Simulation summary

1. the second transition state in the aqueous oxidation of the Si-Sn bond of SiH2(OH)-SnH3 (a cluster model of SiGeSn) by HO2⁻, 3 further explicit waters, etchant at 1 mol/L, multistep oxidation; at this point: Sn-O forms, Si-Sn breaks, O-O breaks and H transfer: ωB97M-V/SMD//B3LYP-D4 Si(central)–Sn(leaving) Wiberg index 0.67, IAO partial charge of the central Si 1.02 e, leaving-tin IAO charge 0.32 e
2. RuF₄(a) → RuF₃(a) + F(a) on Al-terminated RuAl(100) predosed to a coverage of 7.4 C atoms/nm², supercell area of 1.07 nm²: r2SCAN+rVV10//rev-vdW-DF2 (remark: the same calculation in rev-vdW-DF2 missed its lab check on clean surfaces' barriers; the surface itself rearranges; the layer rearranges into a lower form than its reference; the layer has a lower arrangement that the search missed; counts from the reactant's rearranged layer; the search may have missed a lower arrangement of the layer; further bonds break past the saddle) energy barrier for the surface reaction from the adsorbed initial state 0.44 eV
3. 4H-SiC (space group No. 186), P–C defect pair (P_Si–C_i), most stable geometry for each charge state: DD-r2SCAN (remark: the spin is unsure; not checked against measurements) relaxation volume in charge state +1 with the Fermi level at the valence band maximum 10.6 Å^3, relaxation volume ΔV_rel of the +1 charge state, Fermi energy at the conduction band edge 11.1 Å^3, dE_f/dε_∥ ((001) biaxial strain, tension positive, charge state +1, E_F = E_VBM) -288 meV/%, minimum ∂E_form/∂ε over orientations, uniaxial tension along [100] with lateral relaxation, charge state +1, Fermi level at E_v -159 meV/%, maximum strain derivative of the defect formation energy over orientations, uniaxial tension along [100], charge state +1, Fermi level at the VBM -26 meV/%
4. the transition state of the gas-phase ligand exchange SnH3(CH3) + SiH4 → SnH4 + SiH3CH3, singlet path: ωB97X-D3(BJ) absolute value of the imaginary frequency 576 1/cm, Sn–Si distance for the extra bond between the two reactants 2.84 Å, MBO of the extra Sn–Si bond between the two reactants 0.30, net charge of the first reactant fragment from Hirshfeld population analysis 0.16 e
5. dissociation of adsorbed Mo(NH3)I4 into adsorbed Mo(NH3)I3 and I on Mo/N-terminated β-Mo2N(001): harmonic transition-state theory on optB88-vdW//rev-vdW-DF2 (remark: the same calculation in rev-vdW-DF2 missed its lab check on barriers; close to its periodic image, so may depend on the cell's size; no saddle, as the path falls straight to the products; a reactant or product has no intact minimum; further bonds break past the saddle) log10 of the reverse reaction rate per site in s⁻¹ at unit coverages and 300 °C 11.9
6. GaAs, B–O defect pair (B_Ga–O_As), charge 0, spin 1/2, about C3v symmetry, nucleus: Ga with 4 As at 2.44 to 2.49 Å, 3.9 Å from the atom with the most spin, mean of 6 alike: HSE06 (remark: this charge is never the stable one) Voronoi atomic spin population ρ 0.007 electrons, PAW-sphere s spin population of the atom 0.003 electrons, p-projected spin magnetization within the atom's PAW sphere 0.003 electrons
7. Si3Ge (P-4m2) doped with boron to 3.8×10²⁰ cm⁻³ (1.04% of the silicon sites), ordered alloy, periodic neutral dopants, site beside 4 Si, r2SCAN lattice of the undoped material, site symmetry -42m, SOC not included: LAK on r2SCAN geometries (remark: not checked against measurements; another form is close in energy, and other methods may prefer it) scattering potential of the dopant for valence band holes (product of cell volume and r.m.s. matrix element, wave vector change 0.49 Å⁻¹, 0.25 eV from the band edge) 15 eV Å³
8. first transition state in the aqueous cleavage of the Si-C bond of Si(OH)2F-CH3 (a cluster model of a low-k organosilicate) by water (helped by NH3), 3 further explicit waters, etchant at 1 mol/L, associative path; at this point: Si-O forms and H transfer: B3LYP-D4/C-PCM r(Si–C_leaving) 1.873 Å, absolute value of the imaginary frequency 732 1/cm, incipient Si–O bond length 1.979 Å, angle between the forming bond and the leaving-group bond 87 °